When K2CuV2O8 (P21212) is calculated with r2SCAN+U, the average volume per atom is 15.5 A^3/atom.
When Cu in dilute solid solution in UCN (C2/m, No. 12) is calculated with r²SCAN, the ΔH_sol(Cu) is 2.03 eV, the heat of solution of copper at its solubility limit is 2.03 eV, the V(cell with one Cu solute) − V(pristine cell) is 2.9 Å3 and the ΔH_sol(saturation) − ΔH_sol(elemental reference) is 0.00 eV.
We ran r²SCAN on the (011) surface of Zr3TaN2 (Cmcm) and found that its work function is 3.92 eV.
When lutetium sulfide (C2/m, No. 12) is calculated with r2SCAN+D4, the magnetic moment per atom is 0.00 Bohr magnetons per atom.
We ran r2SCAN+rVV10 on Si6Se (Cmcm) and found that its average volume per atom is 21.2 A^3/atom.
We ran r²SCAN on the (211) surface of PtZn3 (Pm-3m) and found that its work function is 4.52 eV.
We ran r²SCAN on LuHfN2 (Fd-3m) and found that its shear modulus is 179 GPa and its E is 428 GPa.
We ran r²SCAN on tantalum tungsten germanide (Ta7WGe16) (P222, No. 16) and found that its magnetic moment per atom is 0.00 Bohr magnetons per atom.
When a (013)-oriented Be8BCl3F16 surface (Imm2, No. 44) is calculated with r²SCAN, the E_surf is 0.48 J/m2.
We ran r2SCAN+rVV10 on SnGe2S5 (R3m, No. 160) and found that its average volume per atom is 24.2 A^3/atom.
We ran r²SCAN on SrHfGeO5 (C2/c, No. 15) and found that its average volume per atom is 14.0 A^3/atom.
When Pb3Zr6N4 (P63/mmc) is calculated with r²SCAN, the calculated bandgap is 0.00 eV.